Computed values

Crystal; Symmetry; Case; Functional; Result
SiHBr3; P63; -; r2SCAN+D4; formation energy from the elements -0.69 eV per atom
orthorhombic CaCoSiO₄; Pnma; -; DFT (r2SCAN); theoretical band-gap energy 1.79 eV
TbGaF6; Imma; -; DFT (PBE); "mass density 3.33 g/cm3; energy above the convex hull of competing phases 20 meV atom⁻¹"
Ba2InS3Br; Amm2; -; r2SCAN+rVV10; "mass density 4.38 g/cm3; energy above the convex hull of competing phases 47 meV atom⁻¹; E_coh 4.43 eV per atom"
hexagonal CoH₃TeO₆; P6₃; compare: mixture; PBE against the same mixture; formation energy from competing phases (GGA-PBE) 20 meV atom⁻¹
CuH4TeO6; C2; -; DFT (PBE); theoretical band-gap energy 1.02 eV
tetragonal SrCaSeS; P4mm; -; DFT (r2SCAN); volume per atom 27.0 Å³ per atom
monoclinic LiSr₂ReO₆; P2₁/c; -; DFT (r2SCAN); theoretical smallest valence-to-conduction band separation at the same k-point 2.40 eV